tetragonal BaSrCa2P2O (I4mm), -1% uniaxial deformation along [001] | DFT-HSE06 | average volume per atom 24.5 A^3/atom
cubic NiZrF6 (Fm-3m), biaxially strained by +1.5% in the (001) plane, cell otherwise fixed | PBE0-1/3 | magnetization M 0.25 Bohr magnetons per atom
chalcopyrite CuAlS2 (I-42d), biaxial ε∥ = +1.5%, (110) plane | PET-OMAD-S (machine-learned potential) | strain-induced change in total energy 3.815 meV atom⁻¹ | mean in-plane stress σ∥ (positive = tensile) 2.218 GPa
Zn4S3Se (Cm) | DFT-r2SCAN | static εr 8.7